First-principles data

r²SCAN predicts that AcTaO4 in Pnma has a calculated lowest direct bandgap of 3.54 eV.

r²SCAN gives the Th2Zn17(10-11) surface in R-3m a work function φ of 3.97 eV.

Experiment gives AgAlO2 (Pna21) a band gap of 2.95 eV (orthorhombic β). HSE06 predicts that orthorhombic silver aluminium oxide has a calculated energy band gap of 2.39 eV.

r²SCAN predicts that double perovskite Ca2AlTaO6 has a calculated density of 5.76 g/cc, an E_hull (compound itself excluded from the hull) of -31 meV per atom and an atomization energy per atom of 6.64 eV/atom.

r2SCAN+rVV10 gives ScMgAl2 in P3m1 a calculated density of 2.70 g/cc, an E_hull (compound itself excluded from the hull) of 121 meV per atom, an atomization energy per atom of 3.66 eV/atom and a DOS(EF) of 0.58 per eV per atom.

r2SCAN, from the optical spectrum gives orthorhombic CaNbO3 (wavelength: 633, thickness: 10) a Drude plasma frequency of 3.64 eV.

r²SCAN gives Hf2Co2SnSb in P321 a calculated density of 11.48 g/cc, an E_hull (compound itself excluded from the hull) of 157 meV per atom, an atomization energy per atom of 5.05 eV/atom and a DOS(EF) of 0.45 per eV per atom.

DD-r2SCANH with spin-orbit coupling gives Cd2InSbTe2 in Pmn2_1 a calculated energy band gap of 0.96 eV.

phonons at Γ and the response to a field (r2SCAN) gives Ba4Zn4Sn19 in I-43m (temperature: 600, bands: hse06, carriers: holes, doping: 19) an εs (AMSET input) of 42.7 and an effective POP energy of 7 meV.

vdW-DF-cx predicts that YMgTe2 in P-3m1 has a formation energy of -1.12 eV/atom.

HSE06 predicts that PtSiS in Pbca has a formation energy of -0.84 eV/atom.

r2SCAN+U predicts that Cu2BeO4 in I41/amd (temperature: 300) has a r²SCAN+U Boltzmann transport lattice thermal conductivity κ_lat along [001] at 300 K of 10.23 W/mK and an enhancement of lattice thermal conductivity by isotopic purification at 300 K (r2SCAN+U) of 2.8 %.

HSE06 predicts that Na2Cd3HfO6 in Fddd has a calculated energy band gap of 2.62 eV.

r²SCAN gives VCrGa2 in Fm-3m a calculated density of 6.90 g/cc, an atomization energy per atom of 3.64 eV/atom and a DOS(EF) of 0.385 per eV per atom.

r²SCAN predicts that AgGa2Si2As5 in P2_1 has a modulus of rigidity of 42 GPa and a Young's modulus of 105 GPa.

r2SCAN+rVV10 predicts that ordered Ga0.5Al0.5SiAs in Pmn2_1 has a modulus of rigidity of 52 GPa and a Young's modulus of 130 GPa.